gaseous Ru(CO)3(PH3)⁻, doublet, anion of: tricarbonyl(phosphine)ruthenium
functional: ωB97X-D3(BJ)
zero-point energy: 1.391 eV